Calculated properties

LAK run on rock-salt BaO (space group Fm-3m), (001) surface, 11.2 Å film finished: electron affinity χ = 0.9 eV [measured: BaO (Fm-3m): electron affinity = 1 eV (single crystal, approximate value, optical)]
SevenNet-l3i5 (machine-learned potential) run on orthorhombic Ti2NbVGe8 (space group #21) finished: S-wave velocity of the polycrystalline material = 2.856 km/s, Debye temperature (elastic) = 376.8 K
PBEsol run on diamond cubic Si (space group #227), (110) slab, d_slab = 7.7 Å, hydrogen termination finished: centre-to-centre vertical distance between the film's highest and lowest atoms other than hydrogen = 5.731 Å, d_min (non-H atoms only) = 2.343 Å
PBEsol run on wurtzite ZnS (space group P63mc), (10-10) surface, 6.6 Å film finished: electron affinity χ = 3.6 eV [measured: ZnS (zincblende, F-43m): electron affinity = 3.9 eV]
PBE run on tetragonal Na2TaNbO6 (space group #99) finished: V/N = 13 Å³/atom
PBEsol run on cubic FeIn2S4 (space group #227), cobalt on the indium site (Co_{In}), x_Co = 25% (remark: doubtful: the smearing may have much effect on the result) finished: total spin moment per cell = 7.919 μ_B
MS2 run on orthorhombic ordered Sn0.75Si0.25O2 (space group #65), neutral oxygen-site vacancy (V_{O}) (next to 3 Sn), 24-atom simulation cell, with respect to the elemental phases (remark: doubtful: it includes the strain energy of another functional's geometry) finished: ΔE_f = 4.4 eV
LDA run on monoclinic WMoC2S2 (space group #8) finished: calculated band gap = 0.0 eV